Simulation summary

tetragonal CaCo$_2$B$_2$O (I4/mmm, #139) by DFT (PBEsol) -> mean density of states in a window of roughly ±0.4 eV centred on E$_F$ 0.240 states/eV per atom, frequency of the highest optical mode at Γ in the computed cell 652.7 cm-1